Simulation summary

formula & symmetry & case & theory & density of states within about 0.4 eV of the Fermi energy [states/eV per atom] \\
\hline
Ta2CN & P3m1 & O substituting for N, under -3% of biaxial strain in the (0001) plane, 11.1% O & DFT (PBE) & 0.500 \\
Co3NiSi8 & Pm-3m & Ag substituting for Ni, 1 in 4 & DFT (PBEsol) & 0.281 \\
Zr4TiCN4 & Immm & - & DFT (PBEsol) & 0.327 \\
Ti3AlN4 & P-43m, cubic & neutral vacancy on the N sublattice, simulation box of 32 atoms & DFT (PBEsol) & 0.564 \\
CaGa2GeTe & P6_3mc, hexagonal & neutral interstitial O atom, simulation box of 30 atoms & DFT (PBEsol) & 0.115 \\
SnSi2Ge3 & P3m1, trigonal & neutral vacancy on the Sn sublattice, simulation box of 24 atoms & r2SCAN meta-GGA & 0.236 \\
B1 LaSe & - & neutral vacancy on the La sublattice, simulation box of 32 atoms & DFT-LDA & 0.528 \\
TaTi4C5 & R-3m, rhombohedral & - & DFT-LDA & 0.217 \\